Simulation summary

Compound; Symmetry; Case; Functional; Result
ZrCu2P2; P-3m1; -; r2SCAN; "Cu–P nearest-neighbor distance 2.29 Å; Zr–P nearest-neighbor distance 2.69 Å"
MgZnNiF6; P-31c; at 300 K; r²SCAN+U; "lattice thermal conductivity κL in the a direction 6.8 W m-1 K-1; κL,b 6.8 W m-1 K-1; κL,c 6.2 W m-1 K-1"